First-principles data

We ran PBEsol on the I adatom on the (111) surface of copper (Cu) (Fm-3m) (unreconstructed stepped (332) surface, 11.7 Å wide terraces, close-packed B steps with triangular microfacets, I adsorbed in hcp hollows at the step every 7.6 Å, each bound to 1 edge Cu and 2 terrace Cu) (remark: not checked against measurements) and found that its ΔE vs. lowest-energy terrace site is -0.10 eV.